First-principles data

1. Sn7Ge (P-43m), -1.5% biaxial strain in the (110) plane: PET-OMAD-S (machine-learned potential) atomic volume 32.6 Å3/atom
2. HfGeO4 (P4/nbm): DFT (PBEsol) (remark: without LO-TO splitting) highest Γ-point phonon frequency 811 1/cm